{"compound": "trigonal HfMoN2", "space_group": "P-3m1", "system": "P-3m1 ordered phase, 25% dissimilar pairs", "method": "r2SCAN", "mass per unit volume [g/cm³]": 11.52, "avg. NN distance rNN [Å]": 2.229}
{"compound": "orthorhombic GeTiCSn", "space_group": "Pmm2", "method": "PBE", "mass per unit volume [g/cm³]": 5.321, "avg. NN distance rNN [Å]": 2.218, "lattice constant a [Å]": 3.446, "unit cell dimension b [Å]": 3.461, "c lattice constant [Å]": 6.574, "mean bond length between the Ti site and its 2 nearest neighbours [Å]": 2.017}